First-principles data

With RPBE on rescaled r²SCAN geometries, we obtain for vacancy-trapped argon in Mo (molybdenum) (space group No. 229) (Ar atmosphere, P = 1 bar, vacancy fraction at its equilibrium value, no compounds assumed to form) (remark: not checked against measurements) a log10 of the argon solubility (atoms per host atom) at 100 °C of -120.1, a log10 of the argon solubility (atoms per host atom) at 400 °C of -69.3 and a log10 of the argon solubility (atoms per host atom) at 800 °C of -45.7.